Simulation summary

Task: estimate the LAK on r2SCAN geometries result for an In atom (bonded to 5 O and 1 H; to 5 O without the defect; 2.06 Å from the defect) at interstitial H (charge -1; as H on metal; nearest metals Zn at 1.6 Å, In at 2.1 Å, Ga at 2.3 Å, Ga at 2.9 Å and Ga at 3.0 Å) in amorphous InGaZnO₄ generated with a cooling rate of 270 K/ps (remark: such values missed their lab check, which had only other elements; a learned potential made the glass; usually not the lowest form at this charge; the sign means little, as η is near 1).
Answer: nuclear quadrupole interaction constant C_Q(¹¹⁵In) 123 MHz